InOCl, sheet
functional: optB88-vdW
conduction band minimum below the vacuum level: 5.48 eV

NbMo₂Se₄ (C2/m), uniaxial [001] strain of +2%
functional: SevenNet-l3i5 (machine-learned potential)
ΔE vs. the undeformed cell: 0.527 meV per atom
uniaxial stress (tension positive): 0.365 GPa

AuFeMn₂O₆ (R3)
functional: SevenNet-l3i5 (machine-learned potential)
lowest zone-centre optic mode frequency (negative when imaginary): 76.91 cm^-1

K₂HgTiTe₄ (I4̄2m), (001) in-plane biaxial strain of -3%
functional: DFT-PBE
ΔE vs. the undeformed cell: 7.433 meV per atom
half-trace of the in-plane stress tensor (compression negative): -1.153 GPa

Cu₂NiSn (Amm2), uniaxial [010] strain of -2.4%
functional: DFT-PBEsol
DOS near EF (about ±0.2 eV): 0.436 states/eV per atom
ΔE vs. the undeformed cell: 3.449 meV per atom
uniaxial stress (tension positive): -3.501 GPa

Mo4S5SeTe2 (Cm)
functional: rev-vdW-DF2
me*: 0.69 m0

BaPbZr₂O₆ (Pmm2)
functional: DFT-r2SCAN
remark: doubtful: it includes the strain energy of another functional's geometry
ΔHf: -3.18 eV/atom

ordered W₀.₅Mo₀.₅N (P6̄m2), P6̄m2 chemical order, 62% hetero-pairs
functional: LAK
computed band gap: 0.00 eV

HfTi2O6 (C222)
functional: SevenNet-l3i5 (machine-learned potential)
ΔHf: -3.10 eV/atom

Al2TeSe (R3m)
functional: PBE+D3(BJ)
me*: 0.36 m0

HfS₂, sheet, biaxial strain ε∥ = +3%
functional: PET-OMat-S (machine-learned potential)
ΔE vs. the undeformed cell: 19.32 meV per atom
average in-plane stress (tensile positive): 2.509 N/m

Li₂TaNbO₆ (R3̄), (0001) in-plane biaxial strain of +1.2%
functional: PET-OMAD-S (machine-learned potential)
cell volume per atom: 10.7 Å3/atom

ordered Zn₀.₅Cd₀.₅Se (P3m1), (0001) in-plane biaxial strain of +1.2%
functional: Stillinger-Weber (force field)
ΔE vs. the undeformed cell: 2.785 meV per atom
half-trace of the in-plane stress tensor (compression negative): 1.500 GPa

BiSi₂NbO₈ (I4̄m2)
functional: DFT-PBE
me*: 1.41 m0

TiPtSiGe (Pmc2₁), (001) in-plane biaxial strain of +1.5%
functional: DFT-r2SCAN
lattice parameter along the a axis: 3.429 Å
cell length b: 6.573 Å
lattice parameter c: 5.791 Å
mass density: 8.746 g/cm3
mean NN distance: 2.502 Å
shortest Pt nearest-neighbour distance: 2.418 Å

TiRu₃O₈ (C2/m), uniaxial [001] strain of -2%
functional: DFT-PBE
computed band gap: 0.00 eV